Computed values

potassium tungsten oxide (K2W4O13) (space group P-1) was studied in r²SCAN+rVV10, where its G equals 31 GPa and its modulus of elasticity equals 82 GPa.

CsGa27Ge25Te26 (space group P3) was studied in r²SCAN+rVV10, where its G equals 10 GPa and its modulus of elasticity equals 24 GPa.

CrCoB2 (space group Pmc21) was studied in PBE, where its G equals 168 GPa and its modulus of elasticity equals 419 GPa.

Within r2SCAN, ullmannite-type BiIrSe is found to have a G of 76 GPa and a modulus of elasticity of 191 GPa.

intermetallic Hf3MoRe5 (space group P-3m1) was studied in r2SCAN, where its G equals 56 GPa and its modulus of elasticity equals 156 GPa.

Within r2SCAN, intermetallic YOs2 (space group Fd-3m) is found to have a G of 30 GPa and a modulus of elasticity of 85 GPa.

ordered K0.4Na1.6O (space group I4/mmm) was studied in PBE, where its G equals 24 GPa and its modulus of elasticity equals 61 GPa.

Within r²SCAN+rVV10, cesium rubidium sodium antimonide (CsRbNaSb) (space group F-43m) is found to have a G of 5 GPa and a modulus of elasticity of 15 GPa.

Within r2SCAN, palladium platinum selenide (PdPtSe2) (space group P42/m) is found to have a G of 32 GPa and a modulus of elasticity of 88 GPa.

Within r2SCAN, ordered TlMo3Te1.5S1.5 (space group P-62m) (no spin) is found to have a G of 21 GPa and a modulus of elasticity of 53 GPa.

ReOCl3 (space group C2/m) was studied in r²SCAN+rVV10, where its G equals 23 GPa and its modulus of elasticity equals 56 GPa.

Nd2CuO4 (space group Cmce) was studied in r2SCAN, where its G equals 65 GPa and its modulus of elasticity equals 169 GPa.

Within r2SCAN, NaSr2Pd3Zn2 (space group Cmcm) is found to have a G of 19 GPa and a modulus of elasticity of 51 GPa.

Within r2SCAN, LaLuF6 (space group Pmn21) is found to have a G of 44 GPa and a modulus of elasticity of 115 GPa.

Cs2CaOsH6 (space group Fm-3m) was studied in r2SCAN, where its G equals 16.4 GPa and its modulus of elasticity equals 43.6 GPa.

Within r²SCAN+rVV10, tetragonal TlInSe2 (space group I4/mcm) is found to have a G of 16 GPa and a modulus of elasticity of 42 GPa.

Within PBE, lanthanum platinum copper germanide (LaPtCuGe2) (space group P4/nmm) is found to have a G of 43.1 GPa and a modulus of elasticity of 114 GPa.

intermetallic TiVAl6 (space group P4/mmm) was studied in PBE, where its G equals 95 GPa and its modulus of elasticity equals 223 GPa.

rutile-type OsO2 was studied in r2SCAN, where its G equals 108.7 GPa and its modulus of elasticity equals 292 GPa.

C14 Laves phase UNi2 was studied in r2SCAN, where its G equals 54 GPa and its modulus of elasticity equals 146 GPa.

Within r2SCAN, intermetallic NiBe3 (space group P63/mmc) (no spin) is found to have a G of 55 GPa and a modulus of elasticity of 149 GPa.

D022 VAl3 (space group I4/mmm) was studied in PBE, where its G equals 99 GPa and its modulus of elasticity equals 233 GPa.

Within r2SCAN, silver zinc aluminum telluride (AgZn2AlTe4) (space group I-42m) is found to have a G of 21 GPa and a modulus of elasticity of 56 GPa.

cesium thallium tin telluride (CsTlSnTe3) (space group Cmcm) was studied in r²SCAN+rVV10, where its G equals 6 GPa and its modulus of elasticity equals 17 GPa.